[r²SCAN+rVV10 on rescaled r²SCAN geometries] RhSi [No. 62], Br interstitial, Br takes a site of Si and pushes that atom out, under 1 bar each of HBr and H2, if no compound forms (remark: not checked against measurements; the lowest interstitial has a host atom off its site, which may take a high barrier to reach; the small cell strains the interstitial, raising its energy): log10 of the bromine solubility (atoms per host atom) at 100 °C = -86.7, log10 of the bromine solubility (atoms per host atom) at 400 °C = -50.3, log10 of the bromine solubility (atoms per host atom) at 800 °C = -33.3
[PBEsol on rescaled r²SCAN geometries] SiTi [No. 62], Br interstitial, Br takes a site of Si and pushes that atom out, under 1 bar each of HBr and H2, if no compound forms (remark: not checked against measurements; the lowest interstitial has a host atom off its site, which may take a high barrier to reach; in the undisturbed crystal it would dissolve less, bind to vacancies more strongly and perhaps move faster; the small cell strains the interstitial, raising its energy): log10 of the bromine solubility (atoms per host atom) at 100 °C = -93.6, log10 of the bromine solubility (atoms per host atom) at 400 °C = -54.2, log10 of the bromine solubility (atoms per host atom) at 800 °C = -35.8
[RPBE on rescaled r²SCAN geometries] NZr [No. 225], Br interstitial, Br takes a site of N and pushes that atom out, under 1 bar each of HBr and H2, if no compound forms (remark: not checked against measurements; the small cell strains the interstitial, raising its energy): log10 of the bromine solubility (atoms per host atom) at 100 °C = -133.2, log10 of the bromine solubility (atoms per host atom) at 400 °C = -76.1, log10 of the bromine solubility (atoms per host atom) at 800 °C = -49.5
[RPBE on rescaled r²SCAN geometries] Ni2Si [No. 62], Br interstitial, Br takes a site of Si and pushes that atom out, under 1 bar of Br2, if no compound forms (remark: not checked against measurements; the whole cell distorts with the interstitial, so it may depend much on the cell's size; the small cell strains the interstitial, raising its energy): log10 of the bromine solubility (atoms per host atom) at 100 °C = -100.7, log10 of the bromine solubility (atoms per host atom) at 400 °C = -57.9, log10 of the bromine solubility (atoms per host atom) at 800 °C = -38.0
[r2SCAN] Ni3Si [No. 221], Br interstitial, Br takes a site of Si and pushes that atom out, under 1 bar each of HBr and H2, if no compound forms (remark: not checked against measurements; the small cell strains the interstitial, raising its energy): log10 of the bromine solubility (atoms per host atom) at 100 °C = -116.6, log10 of the bromine solubility (atoms per host atom) at 400 °C = -66.5, log10 of the bromine solubility (atoms per host atom) at 800 °C = -43.1